PBE+D3(BJ) gives AgCdN (P63/mmc, No. 194) (remark: doubtful) a density of electronic states g(E) within roughly 0.2 eV on either side of the Fermi level of 0.185 states/eV per atom. WC gives AlSb (I-4m2, No. 119) (remark: doubtful: it includes the strain energy of another functional's geometry) a ΔE relative to the WZ phase of 175.2 meV per atom. PBE+D4 predicts that Al2CO (Ima2, No. 46) (remark: doubtful: it includes the strain energy of another functional's geometry) has an E_f of -1.2 eV per atom. In experiments on GaS (phase not stated), the smallest direct gap is 3.05 eV (single crystal, 77 K). PBE0 gives GaS (P-6m2, No. 187) a calculated direct band gap of 3.293 eV. DFT-PBEsol gives NbW6 (C2/m, No. 12) a density of electronic states g(E) within roughly 0.2 eV on either side of the Fermi level of 0.383 states/eV per atom. Experimentally, BP (cubic, F-43m) has a formation enthalpy of -115.5 kJ/mol (298 K). DFT-PBEsol predicts that wurtzite BP (P63mc) has an E_f of -0.4 eV per atom. DFT (LDA) gives Hg4SSe3 (Cm) a V/N of 27 Å³/atom. SevenNet-l3i5 (machine-learned potential) gives In2GeSiO7 (Cm, No. 8) (remark: without LO-TO splitting) a maximum zone-center phonon frequency (no LO-TO splitting) of 1031 cm-1.